DFT results

1. the aqueous reaction HCl + Zn(OH)(OIn(OH)2(H2O))(H2O)2 → In(OH)3(H2O) + ZnCl(OH)(H2O)2, undissociated molecules at 1 mol/L in pure water, no explicit solvent: ωB97M-V/C-PCM//B3LYP-D4 (remark: checked against only a few measurements) ΔG_rxn at 25 °C -30.4 kJ/mol
2. β-Si3N4(0001) with 6.0 NH2 and 6.0 NH per nm², reaction Hf-N-H* + Si2Cl6 → Hf-N-Si(SiCl3)Cl2* + HCl (next cycle's ligand exchange; following N-H* + HfCl4 → N-HfCl3* + HCl and then N-HfCl3* + NH3 → N-HfCl2(NH2)* + HCl and then N-HfCl2(NH2)* + NH3 → N-HfCl(NH2)2* + HCl and then N-HfCl(NH2)2* + NH3 → N-Hf(NH2)3* + HCl; the grafted Hf is bonded to one N and two NH2 of the surface; SiCl3 = trichlorosilyl), 1.50 nm² cell: ωB97M-V//r²SCAN+rVV10 (remark: not checked against measurements; the by-product is still bonded) product-complex energy relative to the separated reactants (products adsorbed, not yet desorbed) -1.37 eV, E_des (product) 0.64 eV
3. fluorinated rutile SnO2(110) (9.3 F/nm²), reaction Sn(hfac)* + F* + Hhfac(g) → Sn(hfac)2* + HF(g) at a top Sn atom (originally bonded to 5 O and 1 F), 1.29 nm² supercell: RPBE//r²SCAN+rVV10 (remark: not checked against measurements; a state may be metastable; crowded by its periodic images; sensitive to the slab's thickness) reaction energy of ligand uptake 1.44 eV
4. the reaction Ta(N(CH3)2)3(NH2)* + H* → Ta(N(CH3)2)2(NH2)* + HN(CH3)2* on N-terminated ε-TaN(10-11): harmonic transition-state theory on rev-vdW-DF2 (remark: this method missed its lab check on barriers) log10 of the forward rate coefficient in s⁻¹ per surface site at 200 °C, for unit coverages of the reactants -8.8, log10 of the forward rate coefficient in s⁻¹ per surface site at 300 °C, for unit coverages of the reactants -4.9, log10 of the forward rate coefficient in s⁻¹ per surface site at 400 °C, for unit coverages of the reactants -2.2, log10 of the reverse reaction rate per site in s⁻¹ at unit coverages and 300 °C -3.6
5. polar o-ZrO2 co-doped with cation-site Y (6.25%) and anion-site F (3.12%), zero stress, single Zr30Y2O62F2 SQS, homogeneous polarization switching via Pbcm, O ions crossing the cation planes: r²SCAN (remark: not checked against measurements) energy barrier to polarisation reversal, ΔE_b 137.9 meV per formula unit, reaction energy of polarization switching, E_final − E_initial, without dopant rearrangement 0.0 meV per formula unit, switched charge density along c divided by two (P_s) 65.9 μC cm⁻²
6. ZrO2 in the tetragonal P42/nmc phase, coherent with the (001) plane of the polar phase at -3% biaxial strain, in its own most stable orientation: r²SCAN+rVV10 ρ 6.218 g/cc, effective polar vibrational mode frequency 240 cm^-1
7. K single atom + V_S(top) in free-standing 1T-TiS2 monolayer, at the transition state for crossing the sheet: r²SCAN+rVV10 deformation energy, E_def, of the 2D sheet 4.27 eV
8. aqueous cleavage of the Ti-N bond of Ti(NH2)3-NHTi(NH2)3 (a cluster model of a nitrogen-rich nitride of Ti) by H3PO4, 3 additional explicit water molecules, 1 M etchant, pathway in which the metal first binds the incoming group: ωB97M-V/C-PCM//B3LYP-D4 (remark: this method missed its lab check; the change with temperature is unreliable; rough, as its top isn't a saddle; the metal has fewer neighbors than in many solids, so may react far more easily than its film; the metal may hold too few waters; ωB97M-V's barriers on metals are below measured ones; forms with a further bridge, which can be much lower, were left out) log₁₀(k_TST/s⁻¹) per bond (80 °C, [etchant] = 1 M) 4.2, log₁₀(k_TST/s⁻¹) per bond (160 °C, [etchant] = 1 M) 5.8
9. Si(111) with a monolayer of H (one on each outermost Si atom), etch step (*Si)Si(OH)3 + HCl(g) → *SiH + SiCl(OH)3(g) (HCl breaking the last Si-Si back bond), cell area 1.15 nm²: r²SCAN+rVV10 Si-Cl distance at the transition state (a bond that the reaction forms) 2.89 Å, Si-H distance at the transition state (a bond that the reaction forms) 1.80 Å, chlorine–hydrogen separation in the transition state for the bond that breaks 1.76 Å, scissile Si–Si bond length in the transition-state geometry 2.62 Å, TS imaginary frequency (lower bound) 692 cm^-1
10. LiPdAl2 (Fm-3m), r2SCAN structure: HSE06 + Boltzmann transport with a constant mean free path (remark: not checked against measurements) three-axis average of the transverse orbital MR at a field-mean free path product of 100 T nm 0.82 %, three-axis average of the transverse orbital MR at a field-mean free path product of 1000 T nm 19 %, relative resistivity change from orbital motion in a longitudinal magnetic field, averaged over three axes at Bℓ = 100 T nm 0.34 %, relative resistivity change from orbital motion in a longitudinal magnetic field, averaged over three axes at Bℓ = 1000 T nm 14 %
11. HNEtMe adsorbed on bare RuAl(110), associative (non-dissociative) adsorption at 1.00 nm⁻²: r²SCAN+rVV10 Q_Bader(adsorbate), net 0.08 e, adsorbate-induced work-function shift, Δφ -1.17 eV
12. nickel monoaluminide (No. 221), V_Al–Br complex, Br neighboring 8 Ni and 6 Al, vacancy creation included, reference states: Br2(g) for added Br, elemental aluminum for removed Al: PBEsol on rescaled r²SCAN geometries (remark: not checked against measurements) heat of solution without zero-point correction 3.76 eV, impurity solution energy after r2SCAN zero-point correction 3.77 eV
13. bare α-Al2O3(0001), surface Al atom (bonded to 5 O; 1.5 Å below the adsorbate-free surface's top heavy atom) beside reacted SiMe3(OH) (split into C2H7OSi (on Al and O) and CH3 (on Al)), coverage 0.73 per nm²: r²SCAN ΔSCF on r²SCAN+rVV10 geometries (remark: its lab check passed, but had no case like this; other products may be lower) Al 2p3/2 relative binding energy (substrate line set to zero) 0.24 eV, ΔBE_initial(Al 2p3/2) vs. substrate peak 0.12 eV, relaxation contribution to the Al 2p3/2 chemical shift with respect to the substrate peak 0.12 eV
14. indium gallium zinc oxide (No. 10), point defect F_i, Ga and Zn ordered in rows, charge 0, spin 1/2, about Cs symmetry, nucleus: O with 1 Ga at 1.90 Å and 2 Zn at 1.99 Å, 2.22 Å from the atom with the most spin: HSE oxygen-17 hyperfine interaction tensor eigenvalue closest to zero 0.64 MHz, intermediate-magnitude principal value of the ¹⁷O hyperfine tensor 0.82 MHz, ¹⁷O HFC principal value A_ii (greatest in magnitude) -199 MHz, core-polarization contribution to the ¹⁷O isotropic hyperfine coupling constant 57.6 MHz
15. wurtzite GaN (P63mc), Fe on Ga's site next to a vacancy of N, charge +2, spin 2, about Cs symmetry, nucleus: Ga with 4 N at 1.94 to 1.96 Å, 3.2 Å from the atom with the most spin, mean of 2 alike: HSE (remark: the isotropic part lacks core polarization) ⁶⁹Ga A-tensor eigenvalue of least magnitude 10.9 MHz, intermediate-magnitude principal value of the ⁶⁹Ga hyperfine tensor 11.7 MHz, principal value of A(⁶⁹Ga) with the greatest magnitude 15.2 MHz
16. 4H-SiC (P63mc), Fe migration by the interstitial mechanism, path: the lowest for long-range travel within one plane, charge +2: r²SCAN (remark: a change of spin could lower the barrier; a rival form or path lies close; the supercell may bias an open shell's anisotropy; not checked against measurements) migration barrier at a hydrostatic volumetric strain of -1.5% 2.674 eV, migration barrier at a hydrostatic volumetric strain of +1.5% 2.266 eV, hopping barrier for (001) biaxial strain of -2% 2.762 eV, hopping barrier for (001) biaxial strain of +2% 2.122 eV, diffusion barrier for the most favourable orientation under uniaxial [100] loading, strain -1% 2.460 eV, diffusion barrier for the most favourable orientation under uniaxial [100] loading, strain +1% 2.335 eV